Computed values

compound & symmetry & system & theory & remark & result \\
\hline
MgB2GeO6 & R-3 & - & r²SCAN+rVV10 & - & conduction-band effective mass 1.03 m0 \\
tetragonal CdZnGe$_2$Bi$_4$ & I$\bar{4}$, No. 82 & -4.5% equibiaxial strain in (001) & r2SCAN & without LO-TO splitting & highest-frequency Γ mode without LO–TO splitting 193 cm-1 \\
cubic CaMnCr$_4$Se$_8$ & F$\bar{4}$3m, No. 216 & uniaxially strained by -0.5% along [111] & r²SCAN+rVV10 & - & highest spin magnetic moment among all atomic sites 4.467 μ_B \\
tetragonal Yb$_3$LuCo$_8$ & P$\bar{4}$m2, No. 115 & - & optB88-vdW & doubtful: it includes the strain energy of another functional's geometry & formation enthalpy -0.21 eV/atom \\